Q: What does ωB97X-D3(BJ) give for gaseous SH(OMe)⁻ (doublet, anion of: hydrido(methoxo)sulfur)?
A: The distance between the central S atom and a coordinating H atom is 1.336 angstrom, the R_S–O is 2.363 angstrom and the H–S–O interatomic angle is 80 °.

Task: estimate the ωB97X-D3(BJ) result for gaseous H2S⁺ (doublet, cation of: hydrogen sulfide).
Answer: distance between the central S atom and a coordinating H atom 1.359 angstrom and ∠H–S–H 93 °